Calculated properties

r2SCAN predicts that Zr2N2Te [P4_2/nmc] has a magnetic moment per atom of 0.00 Bohr magnetons per atom.
r2SCAN+rVV10 predicts that CsNaTa26Bi4 [P4mm] has a magnetic moment per atom of 0.00 Bohr magnetons per atom.
r2SCAN predicts that CsLa4Al2Si8 [P-3m1] has a magnetic moment per atom of 0.00 Bohr magnetons per atom.
r2SCAN gives CdSc4Hf(AsO4)6 [C2] a magnetic moment per atom of 0.00 Bohr magnetons per atom.